alpha-quartz SiO2 (P3221), F on O's site next to Mg on Si's site, charge 0, spin 1/2, about C1 symmetry, nucleus: F with 1 Si at 1.63 Å and 1 Mg at 1.95 Å, part of the defect, 2.98 Å from the atom with the most spin; r2SCAN on HSE06 geometries (remark: HSE06, which gave the structure, may spread the hole too far; in a test radical the isotropic part was over 25% off the all-electron value); a_iso(¹⁹F) -4.00 MHz; b(¹⁹F) in A∥ = a + 2b 1.80 MHz
diamond (carbon), fluorine on a lattice site, charge 0, spin 3/2, about C3v symmetry, nucleus: F with 1 C at 1.35 Å, part of the defect, 2.02 Å from the atom with the most spin; DD-PBE0 on HSE06 geometries (remark: a state with opposed spins is lower; not HSE06's ground state); a_iso(¹⁹F) 966 MHz; b(¹⁹F) in A∥ = a + 2b -30.7 MHz; N↑ − N↓ in the atom's Voronoi cell 0.198 electrons
gallium mononitride, fluorine in an interstitial position, charge 0, spin 1/2, about Cs symmetry, nucleus: F with 1 Ga at 1.87 Å and 1 N at 2.14 Å, part of the defect, 2.14 Å from the atom with the most spin; hybrid DFT (HSE06) (remark: this charge is never the stable one; in a test radical the isotropic part was over 25% off the all-electron value); a_iso(¹⁹F) 330 MHz; b(¹⁹F) in A∥ = a + 2b 147 MHz
monoclinic hafnium dioxide (P2₁/c), nitrogen substitutional on oxygen complexed with a fluorine substitutional on oxygen, charge -1, spin 1/2, on the O site with 4 Hf at a mean 2.20 Å and the O site with 3 Hf at a mean 2.08 Å, about C1 symmetry, nucleus: F with 3 Hf at 2.17 to 2.29 Å, part of the defect, 2.17 Å from the atom with the most spin; hybrid DFT (HSE06) (remark: in a test radical the isotropic part was over 25% off the all-electron value); a_iso(¹⁹F) 16.0 MHz; b(¹⁹F) in A∥ = a + 2b 6.23 MHz
monoclinic indium gallium zinc oxide (P2/m), fluorine in an interstitial position complexed with a fluorine substitutional on oxygen, Ga and Zn ordered in rows, charge +2, spin 1, on the O site with 2 Ga and 2 Zn at a mean 1.99 Å, about C1 symmetry, nucleus: F with 1 Ga at 1.89 Å and 2 Zn at 2.00 to 2.03 Å, part of the defect, 4.51 Å from the atom with the most spin; PBEsol on HSE06 geometries (remark: the defect's images may have set the spin's place; in a test radical the isotropic part was over 25% off the all-electron value); a_iso(¹⁹F) -3.31 MHz; b(¹⁹F) in A∥ = a + 2b 17.4 MHz
beta-gallia, fluorine substitutional on oxygen complexed with a carbon substitutional on oxygen, charge 0, spin 1/2, on the O site with 3 Ga at a mean 1.91 Å and the O site with 3 Ga at a mean 1.87 Å, about C1 symmetry, nucleus: F with 2 Ga at 1.89 to 2.14 Å, part of the defect, 2.99 Å from the atom with the most spin; PBEsol on HSE06 geometries (remark: this charge is never the stable one; in a test radical the isotropic part was over 25% off the all-electron value); a_iso(¹⁹F) 12.9 MHz; b(¹⁹F) in A∥ = a + 2b 8.25 MHz
4H-carborundum (P6₃mc), nitrogen substitutional on carbon complexed with a fluorine substitutional on carbon, 4H polytype, charge -1, spin 1/2, on the hexagonal site of C and the quasi-cubic site of C, about C1 symmetry, nucleus: F with 2 Si at 1.63 to 2.01 Å, part of the defect, 2.01 Å from the atom with the most spin; hybrid DFT (HSE06) (remark: in a test radical the isotropic part was over 25% off the all-electron value); a_iso(¹⁹F) 22.6 MHz; b(¹⁹F) in A∥ = a + 2b 37.6 MHz
elemental silicon, fluorine in an interstitial position complexed with gold on a lattice site, charge +1, spin 1/2, about Cs symmetry, nucleus: F with 1 Si at 1.62 Å, part of the defect, 3.19 Å from the atom with the most spin; r2SCAN on HSE06 geometries (remark: rough, as it's sensitive to the k-mesh; in a test radical the isotropic part was over 25% off the all-electron value); a_iso(¹⁹F) 0.41 MHz; b(¹⁹F) in A∥ = a + 2b 5.08 MHz